Calculated properties

- Tl2ZnZrS4 (C2/m), +3% equibiaxial strain in (001): PBEsol computed smallest direct gap 1.062 eV